Calculated properties

* Hf2FePd in P4/mmm: r2SCAN free-carrier plasma energy without interband screening 4.31 eV, minimum principal-axis bare plasma energy ħω_p,min 2.84 eV, position of the lowest plasmon resonance 12.83 eV, localized surface plasmon resonance quality factor −ε1/ε2 at 633 nm 0.04, solar absorptance αs (opaque) 42 %, T_lum (film thickness 10 nm) 30 %
* CuZn3Se4 in P-43m: r2SCAN magnetization M 0.00 μB/atom
* VAlB4 in Immm: r2SCAN R(450 nm) 40 %, R(550 nm) 40 %, R(633 nm) 47 %, R(650 nm) 49 %
* CsErNb6Br18 in P-31c: r2SCAN+rVV10 absolute value of the nuclear quadrupole coupling constant of niobium 20.8 MHz, highest-frequency Nb NQR line 3.46 MHz
* La4B2N5 in C2/m: r2SCAN N_5d(EF) of La in states/(eV·La atom) 0.16, N_4f(EF) of La in states/(eV·La atom) 0.031, N_2p(EF) of B in states/(eV·B atom) 0.082, N_2p(EF) of N in states/(eV·N atom) 0.043
* Ca2TaN3 in Cmc21: r2SCAN energy offset between the first and second valence bands 0.07 eV
* NpSbTe in P4/nmm: r2SCAN+rVV10 occupation n_6d per Np atom 2.3, occupation n_5f per Np atom 4.2, mean energy of the filled neptunium 5f states measured from the Fermi level -0.72 eV, occupation n_5s per Sb atom 1.6, mean energy of the filled antimony 5s states measured from the Fermi level -9.16 eV, occupation n_5p per Sb atom 3.3
* Cs2ZnTiSe4 in Fddd: r2SCAN+rVV10 electric field gradient Vzz at Se 12.3 ×10²¹ V/m², Se quadrupolar asymmetry parameter ηQ 0.17
* TbFeSi in P4/nmm: r2SCAN free-carrier plasma energy without interband screening 2.04 eV, position of the lowest plasmon resonance 16.06 eV, solar absorptance αs (opaque) 48 %, T_lum (film thickness 10 nm) 35 %, avg. Im ε_inter for λ from 800 to 2500 nm 31
* CaLaRh4In2 in P-6m2: r2SCAN Drude plasma energy ħΩ_p 3.27 eV, square root of the mean-square Fermi velocity 3.97 ×10⁵ m/s, electrical resistivity times electron MFP 19.7 ×10⁻¹⁶ Ω m², lowest Drude plasma frequency 2.70 eV, Drude plasma energy (maximum over directions) 3.52 eV, product of bulk resistivity and mean free path (ρ0λ) along the optimal axis 17.8 ×10⁻¹⁶ Ω m²
* Mg4Ag3 in R-3: r2SCAN occupation n_4d per Ag atom 9.9, mean energy of the filled silver 4d states measured from the Fermi level -5.38 eV
* Li2HfO3 in C2/c: r2SCAN electron m* at 30° relative to the a–b plane normal 0.50 m_0, me*[010] 0.62 m_0, electron effective mass me* at 30° from a 2.2 m_0
* MgInBi2 in P4/mmm: r2SCAN+rVV10 Drude plasma energy ħΩ_p 7.32 eV, square root of the mean-square Fermi velocity 11.2 ×10⁵ m/s, electrical resistivity times electron MFP 10.9 ×10⁻¹⁶ Ω m², lowest Drude plasma frequency 5.91 eV, Drude plasma energy (maximum over directions) 7.94 eV, product of bulk resistivity and mean free path (ρ0λ) along the optimal axis 9.80 ×10⁻¹⁶ Ω m²
* CoRhAs in F-43m: r2SCAN formation energy from the elements -0.21 eV per atom
* Zr2MnRh in Fm-3m: r2SCAN mean atoms-in-molecules (AIM) basin volume for Zr 14.9 Å³, mean atoms-in-molecules (AIM) basin volume for Mn 17.9 Å³, mean atoms-in-molecules (AIM) basin volume for Rh 24.1 Å³
* BaSrPd2Zn2 in P-3m1: r2SCAN (remark: metallic, and in good metals electrons carry most of the heat) electronic thermal conductivity from the Wiedemann–Franz law at 300 K 47 W/mK, Pugh ratio (K/G) 2.59, longitudinal wave velocity 3.52 km/s, transverse sound velocity 1.78 km/s, average sound velocity 2.00 km/s, θ_Debye 203 K, lower limit of lattice thermal conductivity 0.46 W/mK
* AgS2 in Cc: r2SCAN E_hull 75 meV/atom, cohesive energy 2.93 eV per atom, theoretical density 4.39 g/cm^3
* PbIn2PaBr8 in P2/m: r2SCAN+rVV10 formation energy from the elements -1.16 eV per atom
* CeMgInBr6 in P-31c: r2SCAN+U occupation n_4p per Br atom 5.5, centre of gravity of the occupied Br 4p states with respect to the top of the valence band -2.41 eV
* NiF3 in C2: r2SCAN+U mean atoms-in-molecules (AIM) basin volume for Ni 7.3 Å³, mean atoms-in-molecules (AIM) basin volume for F 12.5 Å³
* CsK2BS3 in Pmmn: r2SCAN+rVV10 shifted to the HSE06 gap refractive index na at 589 nm 1.93, real part of the refractive index for E ∥ b at 589 nm 1.75, real part of the refractive index for E ∥ c at 589 nm 1.96
* MnPd6Cu5 in Cmmm: r2SCAN electric field gradient Vzz at Mn 0.14 ×10²¹ V/m², Mn quadrupolar asymmetry parameter ηQ 0.24, absolute value of the nuclear quadrupole coupling constant of manganese 1.12 MHz, highest-frequency Mn NQR line 0.332 MHz
* Ca6N3H2I in P-3m1: r2SCAN shifted to the HSE06 gap + spin-orbit coupling long-wavelength index of refraction 2.20, ion-clamped dielectric constant 4.83, n(589 nm) 2.33, birefringence Δn at long wavelengths 0.068, birefringence Δn at 589 nm 0.100, direct optical absorption onset E_onset at 1 μm⁻¹ 3.26 eV
* KSbBr6 in P42/m: r2SCAN+rVV10 mean atoms-in-molecules (AIM) basin volume for K 20.8 Å³, mean atoms-in-molecules (AIM) basin volume for Sb 15.2 Å³, mean atoms-in-molecules (AIM) basin volume for Br 38.5 Å³
* CaCrO2I in C2/m: r2SCAN+U shifted to the HSE06 gap direct optical absorption onset E_onset at 1 μm⁻¹ 3.56 eV, calculated absorption edge offset above Eg 0.07 eV, direct optical absorption onset E_onset at 10 μm⁻¹ 3.86 eV, α at 589 nm (direct transitions only) 0.00 per μm, limiting efficiency of a 0.5-micrometre-thick solar cell based on the direct absorption spectrum 1.0 %
* MgMn2O4 in Cm: HSE06 largest absolute integrated magnetization in any Mn atomic sphere 3.97 μ_B, largest absolute integrated magnetization in any O atomic sphere 0.13 μ_B
* Ir5Al6 in Immm, 193Ir Mössbauer spectrum: r2SCAN mean isomer shift δ with respect to metallic iridium -0.14 mm/s
* La4Ir3Ga16 in P4/mmm: r2SCAN Drude plasma energy ħΩ_p 2.66 eV, square root of the mean-square Fermi velocity 5.98 ×10⁵ m/s, electrical resistivity times electron MFP 44.0 ×10⁻¹⁶ Ω m², lowest Drude plasma frequency 1.73 eV, Drude plasma energy (maximum over directions) 3.02 eV, product of bulk resistivity and mean free path (ρ0λ) along the optimal axis 35.1 ×10⁻¹⁶ Ω m²
* La2Co2Ge in C2/c: r2SCAN absolute value of the nuclear quadrupole coupling constant of cobalt 12.6 MHz, highest-frequency Co NQR line 2.43 MHz, electric field gradient Vzz at Ge 1.28 ×10²¹ V/m², Ge quadrupolar asymmetry parameter ηQ 0.41, absolute value of the nuclear quadrupole coupling constant of germanium 6.09 MHz, highest-frequency Ge NQR line 1.00 MHz
* YNi4Ag in F-43m: r2SCAN Fermi-level density of states 0.76 per eV per atom
* SrCuZn in C2/m: r2SCAN ε1 at 633 nm -9.2, ε2 at 633 nm 11
* TiTaMnFe in P4mm: r2SCAN N_3d(EF) of Ti in states/(eV·Ti atom) 0.16, N_5d(EF) of Ta in states/(eV·Ta atom) 0.14, N_3d(EF) of Mn in states/(eV·Mn atom) 0.16, N_3d(EF) of Fe in states/(eV·Fe atom) 0.40